ordered GaP0.4As0.4Sb0.2 (I-4m2) by PET-OMAD-S (machine-learned potential) → shear modulus (Hill average) 36.68 GPa, Young's modulus (Hill average) 92.72 GPa, elastic constant C11 122.1 GPa, elastic constant C12 26.25 GPa, elastic constant C13 48.29 GPa, elastic constant C33 99.46 GPa
rock-salt cadmium(II) selenide by SevenNet-l3i5 (machine-learned potential) → shear modulus (Hill average) 27.13 GPa, Young's modulus (Hill average) 71.39 GPa, energy relative to the wurtzite structure 143.3 meV/atom; vs experimental value: CdSe (P63mc): shear modulus 15.3 GPa, Young's modulus 50 GPa
SiGe (C2/m) by GGA-PBEsol → shear modulus (Hill average) 56.49 GPa, Young's modulus (Hill average) 137.6 GPa, Poisson's ratio (Hill average) 0.217, Vickers hardness (empirical estimate) 8.531 GPa, longitudinal speed of sound in a polycrystal 6.310 km/s
Ga3PAsSb (Imm2) by PET-MAD-S 1.6+D3(BJ) (machine-learned potential) → shear modulus (Hill average) 40.29 GPa, Young's modulus (Hill average) 100.0 GPa, Poisson's ratio (Hill average) 0.242, Vickers hardness (empirical estimate) 6.083 GPa, longitudinal speed of sound in a polycrystal 4.787 km/s, transverse speed of sound in a polycrystal 2.794 km/s
MgFeTe2 (P3m1) by PET-OMat-S (machine-learned potential) → shear modulus (Hill average) 10.31 GPa, Young's modulus (Hill average) 28.38 GPa, elastic constant C11 56.15 GPa, elastic constant C12 34.46 GPa, elastic constant C13 26.06 GPa, elastic constant C33 60.57 GPa
ordered Sn0.5Ge0.25Si0.25 (P-4m2) by vdW-DF2 → shear modulus (Hill average) 25.64 GPa, Young's modulus (Hill average) 61.69 GPa, elastic constant C11 71.16 GPa, elastic constant C12 10.78 GPa, elastic constant C13 21.84 GPa, elastic constant C33 60.52 GPa
CoPt2Fe (R-3m) by PET-OMat-S (machine-learned potential) → shear modulus (Hill average) 91.41 GPa, Young's modulus (Hill average) 234.8 GPa, elastic constant C11 328.7 GPa, elastic constant C12 119.4 GPa, elastic constant C13 100.3 GPa, elastic constant C33 334.2 GPa
YScInN3 (Pm) by MACE-MPA-0 (machine-learned potential) → shear modulus (Hill average) 96.69 GPa, Young's modulus (Hill average) 240.8 GPa, Poisson's ratio (Hill average) 0.245, longitudinal speed of sound in a polycrystal 6.830 km/s, transverse speed of sound in a polycrystal 3.968 km/s, elastic Debye temperature 556.0 K